DFT results

* CeMnSi2 in Cmcm, orthorhombic, (1 5 0) surface, Mn-terminated, with 2 Si beneath: DFT-r2SCAN direction-averaged surface stress (tensile positive) 0.7 N/m
* MgCdO2 in Cm, interstitial O, in the growth that favours it most: r2SCAN with HSE06 band edges defect formation energy E^f for a mid-gap Fermi level 2.40 eV